{"formula": "α-cristobalite SiO2(101) with 4.9 single silanols per nm²", "case": "gain peak (mostly the O-H stretch of hydrogen-bonded OH bonded to Si; the lower in wavenumber of 2 such) in the infrared difference spectrum (after less before, reacting groups only, field normal to the surface, 20 cm-1 line width) of the step O-SiMe3* + ZrCp(NMe2)3 → O-Zr(C5H5)(NMe2)2* + SiMe3(NMe2) (earlier: SiMe3(NMe2) binds at O-H and loses NMe2 as HNMe2), 1.6 nm² cell", "xc": "r2SCAN+rVV10", "remark": "not checked against measurements; the product may have lower forms", "gain in integrated IR intensity per cell, taken as that of one line of matching height [km/mol]": 880}